Calculated properties

tetragonal LuScNiGa (I4/mmm) | vdW-DF | density of states within about 0.4 eV of the Fermi energy: 0.612 states/eV per atom
cubic CuCoCr<sub>4</sub>S<sub>8</sub> (F-43m), neutral v<sub>S</sub> (next to 1 Co and 3 Cr), 28-atom cell | rMS-RPBEl | density of states within about 0.4 eV of the Fermi energy: 0.240 states/eV per atom | near-E<sub>F</sub> spin polarization: 48.46 % | total spin magnetic moment of the cell: 29.36 μB | maximum spin magnetic moment on a single atom: 3.085 μB
tetragonal YPd<sub>2</sub>Bi (P4/mmm) | GGA-PBEsol | V/N: 21 Å³/atom
rhombohedral Ag<sub>4</sub>Cu (R-3m), (0001) slab, 11.4 Å film | EAM (force field) | surface energy σ: 0.9 J m-2